Calculated properties

## VNi4Ga3 in P4/mmm, tetragonal
r2SCAN results
Néel point: 140 K
total magnon bandwidth W_mag: 115 meV

## Li4AlCr3O8 in P2/m
r2SCAN results
Néel point: 99 K
lowest magnon velocity: 1.9 km s⁻¹

## BaMn2PN in Cmcm, orthorhombic
r2SCAN results
Néel point: 521 K
maximum spin-wave velocity: 49 km s⁻¹

## Co2GeO3 in P-1
r2SCAN results
Néel point: 104 K
magnetic transition temperature from mean-field theory (MFT): 186 K
Curie-Weiss temperature θCW: -68 K
total magnon bandwidth W_mag: 49 meV
maximum spin-wave velocity: 11 km s⁻¹
lowest magnon velocity: 3.2 km s⁻¹

## Zr2CoNi in P2_1/m, monoclinic
r2SCAN results
remark: The state that began with all its spins parallel has lost its moments, and lies 6.1 meV per spin above this order in r2SCAN, which is far less than parallel spins do in the model. So its spins don't follow the model, and none of these values can be relied on
Néel point: 196 K
magnetic transition temperature from mean-field theory (MFT): 257 K
Curie-Weiss temperature θCW: -70 K
total magnon bandwidth W_mag: 236 meV
maximum spin-wave velocity: 68 km s⁻¹

## Sc4CoNi2Au in R-3m, rhombohedral
r2SCAN results
Néel point: 410 K
magnetic transition temperature from mean-field theory (MFT): 444 K
Curie-Weiss temperature θCW: -96 K
total magnon bandwidth W_mag: 289 meV

## Zr2Mn in P-3m1
r2SCAN results
Néel point: 927 K
magnetic transition temperature from mean-field theory (MFT): 1090 K
Curie-Weiss temperature θCW: -114 K
total magnon bandwidth W_mag: 195 meV
maximum spin-wave velocity: 61 km s⁻¹

## Ag2PdCr2S6 in C2/m, monoclinic
r2SCAN results
Néel point: 105 K
magnetic transition temperature from mean-field theory (MFT): 189 K
Curie-Weiss temperature θCW: -90 K
total magnon bandwidth W_mag: 37 meV
maximum spin-wave velocity: 15 km s⁻¹
lowest magnon velocity: 3.9 km s⁻¹

## RaMnSbF in P4/nmm, tetragonal
r2SCAN results
Néel point: 187 K
magnetic transition temperature from mean-field theory (MFT): 737 K
total magnon bandwidth W_mag: 82 meV
maximum spin-wave velocity: 24 km s⁻¹

## Sr2Fe2Ge2C in C2/m, monoclinic
r2SCAN results
Néel point: 311 K
magnetic transition temperature from mean-field theory (MFT): 761 K
total magnon bandwidth W_mag: 225 meV
maximum spin-wave velocity: 80 km s⁻¹

## CoPd2Te4 in C2/m, monoclinic
r2SCAN results
Néel point: 171 K
magnetic transition temperature from mean-field theory (MFT): 194 K
Curie-Weiss temperature θCW: 97 K
total magnon bandwidth W_mag: 102 meV

## LaYCo2Si2 in P4mm, tetragonal
r2SCAN results
remark: With all its spins parallel, the crystal lies 1.5 meV per spin above this order in r2SCAN, which is far less than in the model. So its spins don't follow the model, and none of these values can be relied on
Néel point: 55 K
magnetic transition temperature from mean-field theory (MFT): 86 K
Curie-Weiss temperature θCW: -77 K
total magnon bandwidth W_mag: 392 meV
maximum spin-wave velocity: 100 km s⁻¹
lowest magnon velocity: 34 km s⁻¹

## cubic perovskite SrMnO3
r2SCAN results
Néel point: 164 K
magnetic transition temperature from mean-field theory (MFT): 272 K
Curie-Weiss temperature θCW: -430 K
total magnon bandwidth W_mag: 45 meV
maximum spin-wave velocity: 14 km s⁻¹
experimental value: Néel temperature = 260 K (perovskite)

## VCrPd in P4/nmm, tetragonal
r2SCAN results
remark: The state that began with all its spins parallel has lost its moments, and lies 98 meV per spin above this order in r2SCAN, which is far less than parallel spins do in the model. So its spins don't follow the model, and none of these values can be relied on
Néel point: 1650 K
magnetic transition temperature from mean-field theory (MFT): 2880 K
Curie-Weiss temperature θCW: -4140 K
total magnon bandwidth W_mag: 802 meV
maximum spin-wave velocity: 160 km s⁻¹
lowest magnon velocity: 100 km s⁻¹

## Li2EuGeSeS3 in Cm, monoclinic
r²SCAN+U results
Néel point: 5.2 K
magnetic transition temperature from mean-field theory (MFT): 7.1 K
Curie-Weiss temperature θCW: -7.9 K
total magnon bandwidth W_mag: 0.55 meV
maximum spin-wave velocity: 0.35 km s⁻¹
lowest magnon velocity: 0.22 km s⁻¹

## La2NiIrO6 in P-1
r2SCAN results
Néel point: 59 K
magnetic transition temperature from mean-field theory (MFT): 95 K
Curie-Weiss temperature θCW: 8.3 K
total magnon bandwidth W_mag: 71 meV
maximum spin-wave velocity: 8.0 km s⁻¹
lowest magnon velocity: 3.7 km s⁻¹